{"formula": "TlSbTe₂", "sg": "No. 166", "case": "(101̄1) facet, top layer half a plane of Sb, then Te, from the bulk band edges", "xc": "r2SCAN+rVV10", "ionization energy [eV]": 4.30}
{"formula": "CrRb₂F₅", "sg": "No. 62", "case": "(1 0 1) facet, top layer Rb, then 2 F, from the bulk band edges", "xc": "r2SCAN+U", "ionization energy [eV]": 5.60}
{"formula": "Al₂SrTe₂Se₂", "sg": "No. 66", "case": "(0 1 0) facet, top layer half a plane of Sr, then Te, from the bulk band edges", "xc": "HSE06", "ionization energy [eV]": 4.69}
{"formula": "ZnHg₂S₃", "sg": "No. 36", "case": "(0 1 0) facet, top layer S, then Hg₂ZnS₂, from the bulk band edges", "xc": "HSE06", "ionization energy [eV]": 6.35}
{"formula": "ordered CuIn₀.₅Ga₀.₅TeSe", "sg": "No. 5", "case": "(1 1 0) facet, top layer Cu, then Se, from the bulk band edges", "xc": "HSE06", "ionization energy [eV]": 5.29}
{"formula": "Ag2HgGeTe4", "sg": "I-4", "case": "(110) surface, ending in AgGeTe2 over Te, from the bulk band edges", "xc": "r2SCAN+rVV10", "ionization energy [eV]": 4.92}
{"formula": "InVF4", "sg": "C2/c", "case": "(100) surface, ending in half a plane of In over F, from the bulk band edges", "xc": "r2SCAN+U", "ionization energy [eV]": 4.86}
{"formula": "BiGaPd₂Zr₂", "sg": "No. 122", "case": "(0 0 1) facet, top layer Zr, then GaBi, from the bulk band edges", "xc": "HSE06", "ionization energy [eV]": 4.27}